DFT results

HSE06 hybrid DFT gives a near-interface Si vacancy in HfO2/Si(001) (1.7 Å into the silicon beneath its HfO2-covered top (001) surface (interface 1), position bonded to 4 Si) (remark: one site in one model; the defect moves or rebonds away from this site; includes a wider rearrangement of the stack; not converged with the cell's size; this method missed its lab check; includes rebonding) an E − Ev of Si for the vertical 0 → +1 transition of -0.01 eV, a relaxation energy after the vertical transition from charge 0 to +1 of 0.14 eV and an offset ΔQ of the potential energy minima in the configuration coordinate diagram, +1/0 of 28.9 amu^½ Å.

HSE06 hybrid DFT predicts that N on O's site near the interface of SiO2 on Si(001) (1.3 Å into the amorphous SiO2 from interface 2, at a site bonded to 2 Si) (remark: one site in one model; one charge is only metastable; includes a wider rearrangement of the stack; this method missed its lab check; includes rebonding) has an E − Ev of Si for the vertical +1 → 0 transition of 1.03 eV, a relaxation energy after the vertical transition from charge +1 to 0 of 1.39 eV and an offset ΔQ of the potential energy minima in the configuration coordinate diagram, +1/0 of 20.0 amu^½ Å.

HSE06 hybrid DFT gives an interstitial O atom near the interface of a HfSiO4 layer on Si(001) (0.5 Å into the Si from interface 2, lower (001) face of Si against HfSiO4, bonded to 3 Si at charge +2 and to 2 Si at charge -2) (remark: one site in one model; one charge is only metastable; not converged with the cell's size; its depth differs with its charge; this method missed its lab check; includes rebonding) an E − Ev of Si for the vertical +1 → 0 transition of 1.13 eV, a relaxation energy after the vertical transition from charge +1 to 0 of 3.59 eV and an offset ΔQ of the potential energy minima in the configuration coordinate diagram, +1/0 of 24.9 amu^½ Å.

HSE06 hybrid DFT predicts that an O vacancy near the interface of Hf0.5Zr0.5O2/SiO2 on Si(001) (0.1 Å into the amorphous Hf0.5Zr0.5O2 from interface 2, the first interface of SiO2 with Hf0.5Zr0.5O2, at a site bonded to 1 Si + 2 Zr) (remark: one site in one model; one charge is only metastable; the glass itself may hold the carrier; not converged with the cell's size; this method missed its lab check) has an E − Ev of Si for the vertical -1 → 0 transition of 0.23 eV, a relaxation energy after the vertical transition from charge -1 to 0 of 1.05 eV and an offset ΔQ of the potential energy minima in the configuration coordinate diagram, 0/-1 of 3.8 amu^½ Å.